orthorhombic scandium copper germanide Sc3Cu4Ge4 [Immm, no. 71] was studied in r²SCAN, where its unit cell dimension a equals 4.005 angstrom, its cell parameter along the b axis equals 6.508 angstrom and its c lattice constant equals 13.28 angstrom.
Within rev-vdW-DF2, the (101) surface of Pd3CuIn2 [P4/mmm] (9.2 Å film) (remark: doubtful: it includes the strain energy of another functional's geometry) is found to have a surface formation energy of 1.52 J/m2.
Within LDA, S incorporated on the C sublattice in cubic Ti2C (dopant: S, 25%) is found to have a D(E) averaged from about 0.4 eV below to about 0.4 eV above E_F of 0.853 states/eV per atom.
rhombohedral nickel copper sulfide Ni3Cu3S8 [R-3m, no. 166] was studied in r²SCAN+rVV10, where its D(E) averaged from about 0.4 eV below to about 0.4 eV above E_F equals 0.621 states/eV per atom.